Task: estimate the r²SCAN+D3(BJ)-ATM+SOC result for the half-Heusler GaLiSi(110) surface (16.4 Å thin film) (remark: doubtful: it includes the strain energy of another functional's geometry).
Answer: surface energy 1.16 J/m²

Q: What does r²SCAN+rVV10+SOC give for the v_In× defect (site 4 of 5) in GaIn5P3As3 (Cm) (36-atom supercell, referenced to the pure elements) (remark: doubtful: it includes the strain energy of another functional's geometry)?
A: The defect formation energy is 4.51 eV.

Task: estimate the mBEEF result for Nb5Ta3P8 (Cm).
Answer: density of states within about 0.4 eV of the Fermi level 0.204 states/eV per atom

Q: What does r2SCAN give for the H_i× defect in Ti2ZrN3 (P-3m1) (calculated in a cell of 48 atoms)?
A: The largest shift of a host atom is 0.132 Å.

Q: What does HSE06 give for Cu2ZnSnS4 (P-42c)?
A: The computed widest gap near the Fermi level is 1.396 eV and the computed gap between filled and empty levels is 1.396 eV.

Task: estimate the AM05 result for the v_Mo× defect (site 1 of 3) in Mo2TaN3 (P-31m) (36-atom supercell, referenced to the pure elements) (remark: doubtful: it includes the strain energy of another functional's geometry).
Answer: defect formation energy 1.15 eV

Task: estimate the HSE06 result for a neutral Zr vacancy (14-fold site) in Zr4O (R-3) (30-atom cell, Zr-rich) (remark: doubtful: it includes the strain energy of another functional's geometry).
Answer: defect formation energy 3.22 eV

Task: estimate the PBEsol result for Cd4O2TeSe (I-4).
Answer: shear modulus (Hill average) 13.93 GPa, Young's modulus (Hill average) 39.20 GPa, highest zone-centre vibration of the computed cell 415.8 cm⁻¹, energy of mixing from Cd2OSe and Cd2OTe in the I-42d structure 5.675 meV/atom, Poisson's ratio (Hill average) 0.407 and longitudinal speed of sound in a polycrystal 3.729 km/s

Q: What does LDA give for the Cr4Mo3(110) surface (I4/mmm) (4.2 Å thin film) (remark: doubtful: it includes the strain energy of another functional's geometry)?
A: The surface energy is 3.24 J/m².

Q: What does WC give for PdCoTi2 (Cmmm)?
A: The density of states within about 0.4 eV of the Fermi level is 1.191 states/eV per atom.

Task: estimate the HSE06+D3 result for a two-dimensional crystal of PtSnTi2Se8 (C2/m) (thickness 1 layer).
Answer: ionization potential 5.75 eV

Q: What does HSE06+D3(BJ) give for the Sb_S defect (site 4 of 4) in TaS4 (C2/c) (6.25% Sb doping)?
A: The computed gap between filled and empty levels is 0.000 eV.

Q: What does HSE06 give for the Sc_i× defect in Sc4Sb3Se (Cmmm) (32-atom supercell, referenced to the pure elements) (remark: doubtful: it includes the strain energy of another functional's geometry)?
A: The defect formation energy is 2.96 eV.

Task: estimate the r2SCAN result for the (100) surface of SrCaTi2O6 (I-42m) (8.1 Å film).
Answer: surface energy 1.19 J/m²

Task: estimate the PET-MAD-S 1.6 (machine-learned potential) result for GaPtNb6 (I4/mmm).
Answer: energy of formation -0.30 eV per atom

Q: What does r2SCAN give for Sn substituting for Sb in Ni2AuInSb (P3m1) (1 in 6)?
A: The lattice constant a is 4.255 Å, the lattice constant c is 5.409 Å, the mean distance from the doped site to its 6 nearest neighbours is 2.576 Å and the change in volume per atom is -0.140 %.